{"formula": "rhombohedral ordered GeS0.5Se0.5", "sg": "R3m", "xc": "rVV10", "Voigt–Reuss–Hill shear modulus [GPa]": 12.57, "polycrystalline Young's modulus (Hill) [GPa]": 33.43, "elastic stiffness constant C11 [GPa]": 68.90, "elastic stiffness constant C12 [GPa]": 32.23, "elastic stiffness constant C13 [GPa]": 23.00}
{"formula": "orthorhombic AuCo2Zr2", "sg": "Immm", "xc": "PET-OMat-S (machine-learned potential)", "Voigt–Reuss–Hill shear modulus [GPa]": 34.56, "polycrystalline Young's modulus (Hill) [GPa]": 96.19, "Hill-averaged Poisson ratio": 0.392, "polycrystalline longitudinal elastic wave velocity v_l [km s⁻¹]": 4.409, "polycrystalline transverse sound velocity [km s⁻¹]": 1.861, "Debye characteristic temperature from elastic data [K]": 245.8}
{"formula": "rhombohedral YNaSSe", "sg": "R3m", "xc": "SevenNet-l3i5 (machine-learned potential)", "Voigt–Reuss–Hill shear modulus [GPa]": 22.28, "polycrystalline Young's modulus (Hill) [GPa]": 56.50, "elastic stiffness constant C11 [GPa]": 85.96, "elastic stiffness constant C12 [GPa]": 27.71, "elastic stiffness constant C13 [GPa]": 22.18, "elastic stiffness constant C33 [GPa]": 57.50}
{"formula": "tetragonal NiPt6Os", "sg": "P4/mmm", "xc": "DFT-PBEsol", "Voigt–Reuss–Hill shear modulus [GPa]": 107.8, "polycrystalline Young's modulus (Hill) [GPa]": 288.1, "elastic stiffness constant C11 [GPa]": 408.8, "elastic stiffness constant C12 [GPa]": 237.2, "elastic stiffness constant C13 [GPa]": 239.8, "elastic stiffness constant C33 [GPa]": 397.2}
{"formula": "tetragonal AgHfGe2", "sg": "P4/nmm", "xc": "PET-MAD-S 1.6 (machine-learned potential)", "Voigt–Reuss–Hill shear modulus [GPa]": 55.89, "polycrystalline Young's modulus (Hill) [GPa]": 144.6, "elastic stiffness constant C11 [GPa]": 195.7, "elastic stiffness constant C12 [GPa]": 119.5, "elastic stiffness constant C13 [GPa]": 71.18, "elastic stiffness constant C33 [GPa]": 158.0}
{"formula": "tetragonal Fe2Ba2OSe2H2", "sg": "I4/mmm", "xc": "CHGNet 0.3.0 (machine-learned potential)", "Voigt–Reuss–Hill shear modulus [GPa]": 17.96, "polycrystalline Young's modulus (Hill) [GPa]": 48.11, "elastic stiffness constant C11 [GPa]": 95.05, "elastic stiffness constant C12 [GPa]": 57.72, "elastic stiffness constant C13 [GPa]": 38.09, "elastic stiffness constant C33 [GPa]": 45.10}
{"formula": "MnPtNi4", "sg": "C2/m", "xc": "MACE-MPA-0 (machine-learned potential)", "Voigt–Reuss–Hill shear modulus [GPa]": 88.25, "polycrystalline Young's modulus (Hill) [GPa]": 229.4, "Hill-averaged Poisson ratio": 0.300, "polycrystalline longitudinal elastic wave velocity v_l [km s⁻¹]": 5.288, "polycrystalline transverse sound velocity [km s⁻¹]": 2.828, "Debye characteristic temperature from elastic data [K]": 409.0}
{"formula": "chalcopyrite ZnGeAs2", "case": "at 0.5 GPa", "xc": "DFT-r2SCAN", "Voigt–Reuss–Hill shear modulus [GPa]": 44.99, "polycrystalline Young's modulus (Hill) [GPa]": 112.1, "elastic stiffness constant C11 [GPa]": 114.7, "elastic stiffness constant C12 [GPa]": 52.31, "elastic stiffness constant C13 [GPa]": 53.23}
{"formula": "rhombohedral BaB2HfO6", "sg": "R-3", "xc": "MACE-MPA-0+D3(BJ) (machine-learned potential)", "Voigt–Reuss–Hill shear modulus [GPa]": 42.60, "polycrystalline Young's modulus (Hill) [GPa]": 111.8, "elastic stiffness constant C11 [GPa]": 227.0, "elastic stiffness constant C12 [GPa]": 69.45, "elastic stiffness constant C13 [GPa]": 64.25, "elastic stiffness constant C33 [GPa]": 105.5}
{"formula": "monoclinic Ni6Pd4Co3Fe", "sg": "Pm", "xc": "EAM (force field)", "Voigt–Reuss–Hill shear modulus [GPa]": 55.78, "polycrystalline Young's modulus (Hill) [GPa]": 149.4, "Hill-averaged Poisson ratio": 0.340, "polycrystalline longitudinal elastic wave velocity v_l [km s⁻¹]": 4.864, "polycrystalline transverse sound velocity [km s⁻¹]": 2.397, "Debye characteristic temperature from elastic data [K]": 346.7}
{"formula": "monoclinic Pb2FeSeTe2", "sg": "C2/m", "xc": "MACE-MPA-0 (machine-learned potential)", "Voigt–Reuss–Hill shear modulus [GPa]": 14.66, "polycrystalline Young's modulus (Hill) [GPa]": 39.27, "Hill-averaged Poisson ratio": 0.339, "polycrystalline longitudinal elastic wave velocity v_l [km s⁻¹]": 2.823, "polycrystalline transverse sound velocity [km s⁻¹]": 1.393, "Debye characteristic temperature from elastic data [K]": 150.8}
{"formula": "YMnFeSi2", "sg": "F222", "case": "F222 order", "xc": "PET-OMat-S (machine-learned potential)", "Voigt–Reuss–Hill shear modulus [GPa]": 63.79, "polycrystalline Young's modulus (Hill) [GPa]": 164.3, "ω_max(Γ) of the simulation cell [cm^-1]": 397.4, "total-energy difference E − E(ordered I-4m2) [meV atom⁻¹]": 5.045, "Hill-averaged Poisson ratio": 0.288, "polycrystalline longitudinal elastic wave velocity v_l [km s⁻¹]": 6.212}
{"formula": "orthorhombic PdPt2Ta", "sg": "Pmmn", "xc": "SevenNet-l3i5 (machine-learned potential)", "Voigt–Reuss–Hill shear modulus [GPa]": 53.78, "polycrystalline Young's modulus (Hill) [GPa]": 150.8, "Hill-averaged Poisson ratio": 0.402, "polycrystalline longitudinal elastic wave velocity v_l [km s⁻¹]": 4.309, "polycrystalline transverse sound velocity [km s⁻¹]": 1.742, "Debye characteristic temperature from elastic data [K]": 233.7}
{"formula": "monoclinic C18H14N2O2Te2", "sg": "P2_1/c", "xc": "r²SCAN+D3(BJ)", "Voigt–Reuss–Hill shear modulus [GPa]": 5.32, "polycrystalline Young's modulus (Hill) [GPa]": 14.12, "Hill-averaged Poisson ratio": 0.328}
{"formula": "Fe14CoPd", "sg": "I4/mmm", "xc": "MACE-MPA-0 (machine-learned potential)", "Voigt–Reuss–Hill shear modulus [GPa]": 87.32, "polycrystalline Young's modulus (Hill) [GPa]": 227.1, "elastic stiffness constant C11 [GPa]": 259.9, "elastic stiffness constant C12 [GPa]": 153.3, "elastic stiffness constant C13 [GPa]": 153.7, "elastic stiffness constant C33 [GPa]": 263.5}
{"formula": "tetragonal In2CdO4", "sg": "P-42m", "xc": "DFT-PBEsol", "Voigt–Reuss–Hill shear modulus [GPa]": 18.44, "polycrystalline Young's modulus (Hill) [GPa]": 50.68, "elastic stiffness constant C11 [GPa]": 79.33, "elastic stiffness constant C12 [GPa]": 70.85, "elastic stiffness constant C13 [GPa]": 57.08}